AlPtW3Nb3 (R3, No. 146) was studied in vdW-DF (remark: doubtful: it includes the strain energy of another functional's geometry), where its energy relative to the composition-weighted average of W6PtAl and Nb6PtAl in their Pm-3 forms equals 24.68 meV per atom. Within r²SCAN+rVV10, AlPtWNb5 (Pmm2, No. 25) (remark: doubtful: it includes the strain energy of another functional's geometry) is found to have an energy relative to the composition-weighted average of W6PtAl and Nb6PtAl in their Pm-3 forms of 27.80 meV per atom. AlPtW4Nb2 (Pm, No. 6) was studied in HSE06 (remark: doubtful: it includes the strain energy of another functional's geometry), where its energy relative to the composition-weighted average of W6PtAl and Nb6PtAl in their Pm-3 forms equals 35.60 meV per atom.